DFT results

With DFT (r2SCAN), we obtain for monoclinic Mg2O8Pt3 (C2/m, No. 12) a centroid of the Mg-projected phonon DOS of 300 cm^-1, a centroid of the Pt-projected phonon DOS of 205 cm^-1 and a centroid of the O-projected phonon DOS of 501 cm^-1.

Calculations on electrons in IrSbTe (P213) with r2SCAN with spin–orbit coupling (remark: The undoped crystal's own electrons and holes change the coefficient by 10 μV/K or more up to 10¹⁹ per cm³ at 900 K, and the second set's often at heavier doping and lower temperature too. Those values hang on the gap, and on giving electrons and holes the same relaxation time. r2SCAN usually makes a gap too narrow. HSE06 gives these bands a gap of 1.22 eV) yield a thermoelectric power at 300 K and a carrier density of 1e+18 cm⁻³ of -469 uV/K, a thermoelectric power at 300 K and a carrier density of 1e+19 cm⁻³ of -275 uV/K, a thermoelectric power at 300 K and a carrier density of 1e+20 cm⁻³ of -114 uV/K and a thermoelectric power at 300 K and a carrier density of 1e+21 cm⁻³ of -47 uV/K.

With DFT (r2SCAN), we obtain for β-CeOPZn a formation energy per atom of -2.05 eV per atom.

Calculations on holes in Cu2SnTe3 (Imm2) with HSE06 with spin–orbit coupling yield a thermoelectric power at 600 K and a carrier density of 1e+18 cm⁻³ of -26 uV/K, a thermoelectric power at 600 K and a carrier density of 1e+19 cm⁻³ of 0 uV/K, a thermoelectric power at 600 K and a carrier density of 1e+20 cm⁻³ of 113 uV/K and a thermoelectric power at 600 K and a carrier density of 1e+21 cm⁻³ of 55 uV/K.